First-principles data

Q: What does r²SCAN give for B4 Ir5 La2 [Fmmm, orthorhombic]?
A: The modulus of rigidity (G) is 120 GPa and the Young's modulus is 304 GPa.

Task: estimate the r²SCAN result for a (114) slab of Co4 Ge1 Mn3 [I4/mmm, tetragonal].
Answer: r2SCAN-calculated oxygen adsorption energy ΔE_O -1.129 eV

Q: What does r²SCAN give for the (100) surface of CaCo2Si3 [Cmcm] (no spin)?
A: The specific surface energy is 1.34 J/m².

Q: What does r²SCAN give for a (100) slab of Cu1 Fe1 Se2 [P4̄2m, tetragonal] (remark: may be polar)?
A: The specific surface energy is 0.90 J/m².